Computed values

r²SCAN predicts that β-cuprous mercuric iodide (I4̄2m) has a single-crystal elastic constant C33 of 24.41 GPa, a single-crystal elastic constant C44 of 10.74 GPa, a ν (Hill average) of 0.308, a polycrystalline longitudinal sound velocity of 2.337 km/s, a v_t (polycrystal) of 1.232 km/s and a Debye temperature derived from elastic moduli of 127.3 K.
GGA-PBEsol predicts that Sc₂InGaO₆ (R3) has a single-crystal elastic constant C33 of 252.4 GPa, a single-crystal elastic constant C44 of 74.12 GPa, a ν (Hill average) of 0.318, a polycrystalline longitudinal sound velocity of 7.280 km/s, a v_t (polycrystal) of 3.761 km/s and a Debye temperature derived from elastic moduli of 557.3 K.
GGA-PBE predicts that InGaAl2Sb4 (P-4m2) has a single-crystal elastic constant C33 of 69.13 GPa, a single-crystal elastic constant C44 of 32.64 GPa, a ν (Hill average) of 0.257, a calculated Vickers hardness (empirical relation) of 3.942 GPa, a polycrystalline longitudinal sound velocity of 4.095 km/s and a v_t (polycrystal) of 2.342 km/s.
GGA-PBEsol predicts that Mg2SSe (R3m) has a single-crystal elastic constant C33 of 86.96 GPa, a single-crystal elastic constant C44 of 14.02 GPa, a ν (Hill average) of 0.358, a polycrystalline longitudinal sound velocity of 5.235 km/s, a v_t (polycrystal) of 2.465 km/s and a Debye temperature derived from elastic moduli of 285.2 K.
GGA-PBE predicts that ScInAl₂N₄ (I4̄) has a single-crystal elastic constant C33 of 195.6 GPa, a single-crystal elastic constant C44 of 109.0 GPa, a ν (Hill average) of 0.304, a polycrystalline longitudinal sound velocity of 7.617 km/s, a v_t (polycrystal) of 4.039 km/s and a Debye temperature derived from elastic moduli of 575.0 K.
PBE+D3(BJ) predicts that LaScTe₃ (P3m1) has a single-crystal elastic constant C33 of 33.67 GPa, a single-crystal elastic constant C44 of 2.44 GPa and a ν (Hill average) of 0.412.
GGA-PBEsol predicts that W₂MoN₃ (P6̄m2) has a single-crystal elastic constant C33 of 730.2 GPa and a single-crystal elastic constant C44 of 105.9 GPa.
GGA-PBE predicts that MgZnTe₂ (P3m1) has a single-crystal elastic constant C33 of 72.46 GPa and a single-crystal elastic constant C44 of 12.37 GPa.